Within DFT-r2SCAN, Hf3PdAl3 (Cmcm, orthorhombic) is found to have an interband ε2 (3 eV) of 12 and an interband ε2 (5 eV) of 9.8.
Within DFT-r2SCAN, Ca2Cu3AgP4 (P-4m2) is found to have an interband ε2 (0.5 eV) of 53, an interband ε2 (0.75 eV) of 19, an interband ε2 (1 eV) of 13, an interband ε2 (1.25 eV) of 12, an interband ε2 (1.5 eV) of 6.4 and an interband ε2 (2 eV) of 4.5.
Within DFT-r2SCAN, MgZrAu2Zn2 (P-3m1, trigonal) is found to have an interband ε2 (3 eV) of 10 and an interband ε2 (5 eV) of 8.1.
Within DFT-r2SCAN, Ca4ZnGa2 (R-3m, rhombohedral) is found to have an interband ε2 (3 eV) of 7.4 and an interband ε2 (5 eV) of 4.1.
Within DFT-r2SCAN, Y6GeP2S3 (C2/m, monoclinic) is found to have an interband ε2 (0.5 eV) of 3.7, an interband ε2 (0.75 eV) of 1.8, an interband ε2 (1 eV) of 2.1, an interband ε2 (1.25 eV) of 2.2, an interband ε2 (1.5 eV) of 3.0 and an interband ε2 (2 eV) of 5.8.
Within r2SCAN+rVV10, Ba4Ge2Bi5 (P2/m, monoclinic) is found to have an interband ε2 (3 eV) of 9.8 and an interband ε2 (5 eV) of 6.1.
ErAu2 (I4/mmm, tetragonal) was studied in DFT-r2SCAN, where its interband ε2 (0.5 eV) equals 7.1, its interband ε2 (0.75 eV) equals 9.0, its interband ε2 (1 eV) equals 9.0, its interband ε2 (1.25 eV) equals 12, its interband ε2 (1.5 eV) equals 17 and its interband ε2 (2 eV) equals 25.
Within DFT-r2SCAN, Ti4RhPd3 (P4/mmm, tetragonal) is found to have an interband ε2 (3 eV) of 14 and an interband ε2 (5 eV) of 11.
Within DFT-r2SCAN, SrMg10Pd2 (Fmmm, orthorhombic) is found to have an interband ε2 (0.5 eV) of 143, an interband ε2 (0.75 eV) of 76, an interband ε2 (1 eV) of 35, an interband ε2 (1.25 eV) of 24, an interband ε2 (1.5 eV) of 17 and an interband ε2 (2 eV) of 11.
Within DFT-r2SCAN, Zr3Al3C5 (P63/mmc) is found to have an interband ε2 (3 eV) of 7.9 and an interband ε2 (5 eV) of 8.7.
Within DFT-r2SCAN, Ti2Si (P6_3/mmc, hexagonal) is found to have an interband ε2 (3 eV) of 14 and an interband ε2 (5 eV) of 12.
Within DFT-r2SCAN, V6PdAl (Pm-3, cubic) is found to have an interband ε2 (0.5 eV) of 100, an interband ε2 (0.75 eV) of 59, an interband ε2 (1 eV) of 55, an interband ε2 (1.25 eV) of 55, an interband ε2 (1.5 eV) of 44 and an interband ε2 (2 eV) of 31.
Within DFT-r2SCAN, CaMg3Ag (Cmmm, orthorhombic) is found to have an interband ε2 (3 eV) of 3.7 and an interband ε2 (5 eV) of 2.2.
Ba2Zn17 (R-3m, rhombohedral) was studied in DFT-r2SCAN, where its interband ε2 (3 eV) equals 12 and its interband ε2 (5 eV) equals 3.6.
Within DFT-r2SCAN, Sc2PdAl (P4/mmm, tetragonal) is found to have an interband ε2 (0.5 eV) of 70, an interband ε2 (0.75 eV) of 31, an interband ε2 (1 eV) of 22, an interband ε2 (1.25 eV) of 21, an interband ε2 (1.5 eV) of 19 and an interband ε2 (2 eV) of 14.
Mg8RuAg2 (C2/m, monoclinic) was studied in DFT-r2SCAN, where its interband ε2 (3 eV) equals 9.4 and its interband ε2 (5 eV) equals 2.5.
Within r2SCAN+rVV10, inverse perovskite La3InO is found to have an interband ε2 (0.5 eV) of 31, an interband ε2 (0.75 eV) of 27, an interband ε2 (1 eV) of 27, an interband ε2 (1.25 eV) of 24, an interband ε2 (1.5 eV) of 29 and an interband ε2 (2 eV) of 18.
BaMg2Ge2 (I4/mmm, tetragonal) was studied in DFT-r2SCAN, where its interband ε2 (3 eV) equals 16 and its interband ε2 (5 eV) equals 7.2.
MgZr2Pd9 (P4/mmm, tetragonal) was studied in DFT-r2SCAN, where its interband ε2 (0.5 eV) equals 43, its interband ε2 (0.75 eV) equals 14, its interband ε2 (1 eV) equals 5.5, its interband ε2 (1.25 eV) equals 7.3, its interband ε2 (1.5 eV) equals 17 and its interband ε2 (2 eV) equals 41.
Pd7AgTe2 (I4/mmm, tetragonal) was studied in DFT-r2SCAN, where its interband ε2 (0.5 eV) equals 94, its interband ε2 (0.75 eV) equals 48, its interband ε2 (1 eV) equals 36, its interband ε2 (1.25 eV) equals 26, its interband ε2 (1.5 eV) equals 22 and its interband ε2 (2 eV) equals 20.
Ag6ZnGa8 (R-3, rhombohedral) was studied in DFT-r2SCAN, where its interband ε2 (3 eV) equals 11 and its interband ε2 (5 eV) equals 3.6.
Within DFT-r2SCAN, Ca2PtGe2 (C2/m, monoclinic) is found to have an interband ε2 (3 eV) of 14 and an interband ε2 (5 eV) of 6.6.
Within DFT-r2SCAN, Hf2ZrNiCu2Ga3 (Amm2, orthorhombic) is found to have an interband ε2 (3 eV) of 15 and an interband ε2 (5 eV) of 11.
Within DFT-r2SCAN, Zr4CuAg (P4/mmm, tetragonal) is found to have an interband ε2 (0.5 eV) of 58, an interband ε2 (0.75 eV) of 53, an interband ε2 (1 eV) of 34, an interband ε2 (1.25 eV) of 31, an interband ε2 (1.5 eV) of 31 and an interband ε2 (2 eV) of 23.